Simulation summary

Compound & Symmetry & Functional & Bulk modulus B [GPa] \\
\hline
cubic Rb3N & Pm-3m & DFT (PBEsol) & 9 \\
orthorhombic MnVPt6Ni & Fmm2 & PET-OMat-S (machine-learned potential) & 196 \\
orthorhombic CuAg4 & Immm & r2SCAN meta-GGA & 111 \\
TlCaSbBr6 & P312 & PET-OMAD-S (machine-learned potential) & 15 \\
Ti3Ir2NiAl2Si & Amm2 & SevenNet-l3i5 (machine-learned potential) & 187 \\
trigonal HfMoSe4 & P-3m1 & r2SCAN+rVV10 & 39 \\
tetragonal Ta2W3 & I4/mmm & r2SCAN meta-GGA & 271 \\
tetragonal CoPt7Si2 & I4/mmm & MACE-MPA-0 (machine-learned potential) & 213 \\
tetragonal Pd12AuSn3 & P4/mmm & MACE-MPA-0 (machine-learned potential) & 142 \\
tetragonal Ca4ZnCd & P4/nmm & PET-MAD-S 1.6 (machine-learned potential) & 25 \\
Li2MoO4 & Fd-3m & PBEsol+U & 71 \\
rhombohedral La2Sb2Te3 & R-3m & DFT-LDA & 34 \\